Computed values

## amorphous Ge14Te73Se13
r2SCAN+rVV10 results
remark: a learned potential made the glass; its conductivities tend to be high
amorphous limit of thermal conductivity (Cahill–Pohl) at 300 K: 0.23 W/mK
high-T Cahill-Watson-Pohl minimum thermal conductivity: 0.24 W/mK
P-wave velocity V_P: 2.18 km/s
transverse sound velocity: 1.18 km/s

## amorphous As0.15Te0.33Se0.26S0.26
r2SCAN+rVV10 results
remark: a learned potential made the glass
mass density (ρ): 4.468 g/cc
modulus of elasticity in tension: 15.908 GPa
mean coordination number (MCN): 2.211
bond length averaged over all bonds: 2.470 Å
formation energy: 0.062 eV atom⁻¹

## amorphous silicon-nitrogen (42.9 at.% Si and 57.1 at.% N), point defect Fe_i
HSE06 results
remark: this method failed its lab check in oxides; a learned potential made the glass
standard deviation of the thermodynamic transition level ε(+2/+1) with respect to the VBM, over sites: 0.27 eV
standard deviation of the thermodynamic transition level ε(+1/0) with respect to the VBM, over sites: 0.14 eV

## amorphous Nb0.44Ti0.38W0.11Si0.07O2.33
r2SCAN+rVV10 results
remark: a learned potential made the glass; this method failed its lab check; its conductivities tend to be low
Allen–Feldman thermal conductivity κ_AF at T = 600 K: 0.915 W/mK

## amorphous Ga–O (40 at.% Ga and 60 at.% O), point defect Fe_Ga, site average
HSE06 results
remark: this method failed its lab check; a learned potential made the glass; only 1 of 6 sites gave a value
(1-/2-) thermodynamic transition level above the valence band edge: 4.98 eV
(1-/2-) thermodynamic transition level below the conduction band edge: -1.12 eV

## amorphous Hf0.84Al0.16O1.92
r2SCAN+rVV10 results
remark: a learned potential made the glass
harmonic specific heat at 100 K: 0.117 J/g·K
harmonic specific heat at 150 K: 0.178 J/g·K
harmonic specific heat at 200 K: 0.227 J/g·K
harmonic specific heat at 250 K: 0.264 J/g·K
harmonic specific heat at 300 K: 0.292 J/g·K
harmonic specific heat at 400 K: 0.328 J/g·K

## amorphous Si0.39Te0.61
r2SCAN+rVV10 results
remark: a learned potential made the glass; its conductivities tend to be high
amorphous limit of thermal conductivity (Cahill–Pohl) at 300 K: 0.28 W/mK
high-T Cahill-Watson-Pohl minimum thermal conductivity: 0.28 W/mK
P-wave velocity V_P: 2.51 km/s
transverse sound velocity: 1.41 km/s

## amorphous Ge0.05P0.15Te0.45S0.35
r2SCAN+rVV10 results
remark: a learned potential made the glass; the alloy has partly unmixed; its conductivities tend to be high
amorphous limit of thermal conductivity (Cahill–Pohl) at 300 K: 0.27 W/mK
high-T Cahill-Watson-Pohl minimum thermal conductivity: 0.28 W/mK
P-wave velocity V_P: 2.34 km/s
transverse sound velocity: 1.26 km/s